Calculated properties

formula & symmetry & system & method & remark & formation enthalpy [eV] \\
\hline
rhombohedral Li$_2$SnWO$_6$ & #146 & neutral V$_\text{W}$, vs. pure elements, 40 atoms/cell & r2SCAN meta-GGA & doubtful: it includes the strain energy of another functional's geometry & 17.79 \\